GGA-PBE predicts that Ge1 Li3 [Fm$\bar{3}$m] (on the lattice of Li3Pb) has an elastic stiffness c44 of 23.45 GPa and a polycrystalline Poisson's ratio ν (Hill average) of 0.120.